{"compound": "fluorinated m-HfO2(001) with 7.6 bridging F/nm²", "system": "surface Hf atom (bonded to 4 O and 2 F, and to O of the adsorbate; 1.0 Å below the adsorbate-free surface's top heavy atom) beside intact adsorbed acetylacetone (enol), adsorbed at an areal density of 0.95/nm²", "method": "PBEsol ΔSCF on r²SCAN+rVV10 geometries", "remark": "its lab check passed, but had no case like this; one of several forms of this termination; the surface is metastable, as it has a lower form; less sure for a transition metal in a compound", "hafnium 4f7/2 core-electron binding energy shift (ΔCEBE) from the same level in the substrate [eV]": 0.12}